{"compound": "Ag at the symmetric (112̄3)[11̄00] tilt GB in Ru (hcp)", "system": "replacing Ru, 1.21 solute atoms per nm²", "method": "LAK + Landauer transport", "remark": "the same calculation in r2SCAN missed its lab check on pure metals' clean boundaries; may not be converged", "additional specific resistance due to the solute [fΩ m²]": 0.020, "Sharvin-corrected specific resistance [fΩ m²]": 0.676, "R̄ [%]": 54.2, "Landauer conductance per unit area [×10¹⁵ S/m²]": 0.8010}
{"compound": "Mg impurity at the fcc Rh Σ9 (221)[11̄0] symmetric tilt GB", "system": "replacing Rh, 1.15 solute atoms per nm²", "method": "r2SCAN + Landauer transport", "remark": "this method missed its lab check on pure metals' clean boundaries; may not be converged", "additional specific resistance due to the solute [fΩ m²]": 0.060, "Sharvin-corrected specific resistance [fΩ m²]": 0.464, "R̄ [%]": 51.1, "Landauer conductance per unit area [×10¹⁵ S/m²]": 1.103}
{"compound": "interstitial N at the asymmetric 52.2° grain boundary (3 -4 0)/(2 -11 10) (Σ75) in bcc Mo", "system": "site ranked 104 of 147 from the most stable by a learned potential, 0.67 solute atoms per nm²", "method": "PBEsol + Landauer transport", "remark": "the same calculation in r2SCAN missed its lab check on pure metals' clean boundaries", "additional specific resistance due to the solute [fΩ m²]": 0.054, "Sharvin-corrected specific resistance [fΩ m²]": 0.960, "average reflection probability R for electrons incident from the (3 4̄ 0) grain [%]": 54.2, "average reflection probability R for electrons incident from the (2 1̄1 10) grain [%]": 53.5, "Landauer conductance per unit area [×10¹⁵ S/m²]": 0.5609}
{"compound": "zinc at the symmetric [1̄11] tilt boundary Σ7 (321) of fcc iridium", "system": "replacing Ir, 1.21 solute atoms per nm²", "method": "PBEsol + SOC + Landauer transport", "remark": "the same calculation in r2SCAN missed its lab check on pure metals' clean boundaries; may not be converged", "additional specific resistance due to the solute [fΩ m²]": 0.016, "Sharvin-corrected specific resistance [fΩ m²]": 0.759, "R̄ [%]": 59.2, "Landauer conductance per unit area [×10¹⁵ S/m²]": 0.7802}
{"compound": "Ru at the Σ9 (114)[11̄0] symmetric tilt boundary in body-centred cubic W", "system": "replacing W, 1.17 solute atoms per nm²", "method": "PBEsol + Landauer transport", "remark": "the same calculation in r2SCAN missed its lab check on pure metals' clean boundaries; may not be converged", "additional specific resistance due to the solute [fΩ m²]": 0.050, "Sharvin-corrected specific resistance [fΩ m²]": 1.27, "R̄ [%]": 54.8, "Landauer conductance per unit area [×10¹⁵ S/m²]": 0.4308}
{"compound": "Cu at the Σ11 (113)[11̄0] STGB in fcc Al", "system": "replacing Al, 7.56 solute atoms per nm²", "method": "LAK + Landauer transport", "remark": "the same calculation in r2SCAN missed its lab check on pure metals' clean boundaries; the solute changed the boundary's structure; may not be converged", "additional specific resistance due to the solute [fΩ m²]": 0.141, "Sharvin-corrected specific resistance [fΩ m²]": 0.501, "R̄ [%]": 41.4, "Landauer conductance per unit area [×10¹⁵ S/m²]": 0.8253}
{"compound": "grain-boundary Ru in fcc Cu (Σ13 symmetric tilt, plane (431), axis [1̄11])", "system": "replacing Cu, 1.02 solute atoms per nm²", "method": "LDA + Landauer transport", "remark": "the same calculation in r2SCAN missed its lab check on pure metals' clean boundaries; what a magnetic solute adds depends strongly on the functional; the functionals differ on the solute's moment; may not be converged; its magnetic state is unsure", "additional specific resistance due to the solute [fΩ m²]": 0.163, "Sharvin-corrected specific resistance [fΩ m²]": 0.300, "R̄ [%]": 25.8, "Landauer conductance per unit area [×10¹⁵ S/m²]": 0.8601}